First-principles data

According to DFT-PBEsol, ordered InGa0.5Al0.5BAs3 (Cm, monoclinic) has a mixing energy relative to In2Ga3AlAs6 and In2B3AlAs6 in the Cm structure of -9.649 meV per atom.